Simulation summary

## a C vacancy near the interface of SiO2 on 4H-SiC(1-100), 5.6 Å into the 4H-SiC from interface 1, at a site bonded to 4 Si
hybrid DFT (HSE06) results
remark: one site in one model; shallow levels aren't counted
q at E_F = E_CBM (4H-SiC): -2 e